crystal; space group; case; method; remark; result
an interstitial O2 molecule in amorphous In-Zn oxide (In:Zn = 5:1); -; at a site beside a void where it rests at charge 0 as a triplet O2 molecule, with O bonded to no metal, and O bonded to no metal, Fermi level at the conduction band minimum, against O2 gas; HSE06 hybrid DFT; "a learned potential made the glass; not checked against measurements, and a related check on crystals missed; without dispersion; one site in one model"; "defect formation energy, q = 0 1.30 eV; defect formation energy, q = -2 0.37 eV"
Si–N scission of a water-solvated silicon nitride cluster (SiF3-N(SiH3)2) by HF in combination with the H3O⁺ cation; -; 3 further explicit waters, etchant at 1 mol/L, its parts already together, associative path; LC-ωPBE-D3(BJ)/SMD//B3LYP-D4; "this method missed its lab check; ωB97M-V's Si-N barriers are far below those from measured etch rates"; "Δ‡G at 25 °C (greatest increase from the reactants or any preceding local minimum) 50.5 kJ mol⁻¹; lg(k/s⁻¹) per bond from Eyring theory at 25 °C and c(preassociated etchant) = 1 mol/L 3.9"
m-HfO2 (100) slab in vacuum (P21/c, 6 cation layers); -; at -3% biaxial strain, bare; r2SCAN+rVV10; not checked against measurements; "surface energy γ (mean of both faces, relative to the equally strained crystal) 2.31 J/m^2; energy with respect to strain-free monoclinic bulk (P21/c) 693.8 meV per cation; energy of the corresponding bulk at the same strain with respect to unstrained monoclinic (P21/c) bulk 79.4 meV per cation; magnitude of the vacuum potential step across the slab 0.00 eV"
[Sn(SO4)(H2O)3](aq); -; "distorted seesaw, singlet, ligand bound by 1 sulfuryl O; ligand, in any protonation state: sulfate"; B3LYP-D4/C-PCM with no outer waters; -; "bond length from Sn to the ligand's sulfuryl O 2.179 Å; shortest Sn–O_w bond distance 2.311 Å; largest Sn–O_w bond distance 2.519 Å"
an adlayer of NiCp on Si-terminated NiSi2(111); -; 1.15 nm² cell; rev-vdW-DF2; -; "work function of the adsorbate-covered surface at 0.9 per nm² 4.32 eV; mean net charge per adsorbate from Bader analysis, coverage 0.9 per nm² -0.64 e; work function of the adsorbate-covered surface at 1.7 per nm² 4.12 eV; mean net charge per adsorbate from Bader analysis, coverage 1.7 per nm² -0.68 e; work function of the adsorbate-covered surface at 2.6 per nm² 4.07 eV; mean net charge per adsorbate from Bader analysis, coverage 2.6 per nm² -0.70 e"
clean Co(0001); -; ordered monolayer of the amine C4H11N (R-NH2 → RNH2*, R = butyl), 3.81 molecules per nm², 1 per cell; rev-vdW-DF2; "not checked against measurements; uncertain by about 0.2 μB"; adsorbate-induced shift in the spin moment of the FM slab -0.2 μB per molecule
MeNH2 adsorbed on α-cristobalite SiO2(101) with 2.4 OSiMe3 and 2.4 OH per nm²; -; coverage 0.61 per nm², intact; ωB97M-V//r2SCAN+rVV10; "not checked against measurements; distant slab atoms move, so it may depend on the cell's size; one of several forms of this termination"; ΔE_ads (negative means binding) -0.77 eV
nickel monosilicide; Pnma, #62; interstitial P (P_i) diffusion, at rest P takes a site of Ni and pushes that atom out, in the fastest direction, along [010], under 1 bar each of PH3 and H2, as if the solution stayed dilute and no compound formed; r2SCAN + harmonic transition-state theory; "not checked against measurements; one saddle of the network is mostly a move of host atoms, with an assumed prefactor; reaching this path from the most stable site may cost more"; "log₁₀ of the permeability Φ (atoms m⁻¹ s⁻¹) at 100 °C -36.0; log₁₀ of the permeability Φ (atoms m⁻¹ s⁻¹) at 400 °C -9.9; log₁₀ of the permeability Φ (atoms m⁻¹ s⁻¹) at 800 °C 2.4"
interstitial O at the 31° (-5 -3 4)/(-3 2 1) asymmetric grain boundary in θ-CuAl2; -; site ranked 80 of 88 from the most stable by a learned potential, 0.91 solute atoms per nm²; DFT (PBEsol); not checked against measurements; E(segregated) − E(most stable site in bulk CuAl2) 1.60 eV
*CH4 → *CH3 + *H on the Hf/N-terminated HfN(100) facet; -; -; harmonic transition-state theory on r2SCAN+rVV10//rev-vdW-DF2; the same calculation in rev-vdW-DF2 missed its lab check on barriers; log10 of the reactive sticking coefficient at 300 °C -9.6
a-Ru80O20; -; melt-quenched; DFT (PBEsol); a learned potential made the glass; "closest O···O contact 2.39 Å; smallest distance between oxygen and ruthenium atoms 1.88 Å; closest Ru···Ru contact 2.37 Å"
tungsten carbide; P-6m2, #187; WC-type structure, in shear on (10-10) along [-12-10], other stresses relaxed; DFT (PBEsol); not checked against measurements; shear strain (engineering) at peak stress 28 %